r2SCAN+rVV10 run on W(CO)6 on clean hexagonal La2O3(0001), non-dissociative adsorption, θ = 0.83 nm⁻² finished: shortest bond from adsorbate O to surface La = 2.53 Å, shortest bond from adsorbate C to surface La = 3.06 Å, shortest bond from adsorbate C to surface O = 1.35 Å, largest change in W-C bond length on adsorption = 0.207 Å, largest change in C-O bond length on adsorption = 0.108 Å